Ru(0001) with one hcp-bound O atom per four top-layer Ru atoms (2×2 periodicity), C atom (bonded to 2 H and O, and to Ru of the surface) of intact adsorbed HCHO, coverage 0.99 per nm²
functional: RPBE ΔSCF on r2SCAN+rVV10 geometries
remark: not checked against measurements
core-level C 1s binding-energy shift (relative to C bonded to 2 H and O in gaseous HCHO, after adding the adsorbate-free surface's work function): -5.37 eV

silanol-terminated α-quartz SiO2(0001) slab (geminal SiOH: 9.7 nm⁻²), C atom (in C8H25N4Zr; bonded to 3 H and N; one of 8 alike) of reacted Zr(NMe2)4 (turned into C8H25N4Zr (with H from the slab, on O)), coverage 0.70 per nm²
functional: r2SCAN ΔSCF on r2SCAN+rVV10 geometries
remark: not checked against measurements; other products may be lower
core-level C 1s binding-energy shift (relative to C bonded to 3 H and N in gaseous Zr(NMe2)4): -0.13 eV
initial-state part of the C 1s shift (relative to C bonded to 3 H and N in gaseous Zr(NMe2)4): 0.47 eV
final-state (screening) part of the C 1s shift (relative to C bonded to 3 H and N in gaseous Zr(NMe2)4): -0.60 eV

H-terminated Si(111) (one H per top-layer Si atom), C atom (in C5H9O2; bonded to 3 H and C; one of 2 alike) of reacted acetylacetone (enol) (turned into C5H9O2 (with H from the slab, on Si)), coverage 0.87 per nm²
functional: r2SCAN ΔSCF on r2SCAN+rVV10 geometries
remark: not checked against measurements; other products may be lower
core-level C 1s binding-energy shift (relative to C bonded to 3 H and C in gaseous Hacac, 1.50 Å from its heavy neighbour): -1.51 eV
initial-state part of the C 1s shift (relative to C bonded to 3 H and C in gaseous Hacac, 1.50 Å from its heavy neighbour): -0.10 eV
final-state (screening) part of the C 1s shift (relative to C bonded to 3 H and C in gaseous Hacac, 1.50 Å from its heavy neighbour): -1.41 eV

clean (-111) face of HfO2 in the monoclinic phase, C atom (bonded to 3 H and Ga, and to Hf of the surface) of intact adsorbed GaMe3, coverage 0.76 per nm²
functional: PBEsol ΔSCF on r2SCAN+rVV10 geometries
remark: not checked against measurements
core-level C 1s binding-energy shift (relative to C bonded to 3 H and Ga in gaseous GaMe3): -0.95 eV

hydroxylated alpha-phase Al2O3 (0001) with 15.3 × 10¹⁴ bridging OH groups per cm², C atom (bonded to H, O and 2 C; C-O 1.43 Å, C-C 1.52 Å; one of 3 alike) of intact adsorbed Ti(OiPr)4, coverage 0.73 per nm²
functional: HSE06 ΔSCF on r2SCAN+rVV10 geometries
remark: not checked against measurements
core-level C 1s binding-energy shift (relative to C bonded to H, O and 2 C in gaseous Ti(OiPr)4): -0.71 eV

clean Mo(110), C atom (in CH3; bonded to 3 H, and to 3 Mo of the surface; one of 2 alike) of reacted InMe3 (split into CH3In (on Mo) and 2 × CH3 (on Mo)), coverage 0.89 per nm²
functional: r2SCAN ΔSCF on r2SCAN+rVV10 geometries
remark: not checked against measurements; other products may be lower
core-level C 1s binding-energy shift (relative to C bonded to 3 H and In in gaseous InMe3, after adding the adsorbate-free surface's work function): -0.52 eV
initial-state part of the C 1s shift (relative to C bonded to 3 H and In in gaseous InMe3, after adding the adsorbate-free surface's work function): 2.19 eV
final-state (screening) part of the C 1s shift (relative to C bonded to 3 H and In in gaseous InMe3, after adding the adsorbate-free surface's work function): -2.71 eV

clean Ir(111), C atom (in C8H13Pt; bonded to H and 2 C, and to Ir of the surface; one of 2 alike) of the adsorbed product of the step Pt(MeCp)Me3 → Pt(MeCp)Me2* + Me*, coverage 0.98 per nm²
functional: RPBE ΔSCF on r2SCAN+rVV10 geometries
remark: not checked against measurements; the product may have lower forms
core-level C 1s binding-energy shift (relative to C bonded to H, 2 C and Pt in gaseous Pt(MeCp)Me3, 1.43, 1.43 and 2.33 Å from its heavy neighbours, after adding the adsorbate-free surface's work function): -0.85 eV

bare RuAl(110) surface, C atom (bonded to H and 2 C, and to 2 Ru of the surface; one of 2 alike) of intact adsorbed CoCp2, coverage 1.00 per nm²
functional: PBEsol ΔSCF on r2SCAN+rVV10 geometries
remark: not checked against measurements; partly dissociated, with a bond stretched by over 18%; at best metastable, as a reacted form is lower
core-level C 1s binding-energy shift (relative to C bonded to 4 H in gaseous CH4, after adding the adsorbate-free surface's work function): -1.20 eV